DFT results

Task: estimate the PBEsol on r²SCAN geometries result for 1/2[1-10](111) slip in HfC [No. 225] (remark: not checked against measurements).
Answer: unstable stacking fault energy (relaxed only along the normal) 3754 mJ/m²